First-principles data

According to HSE, TlInF3 [I4/mmm] has a calculated E_g of 3.65 eV.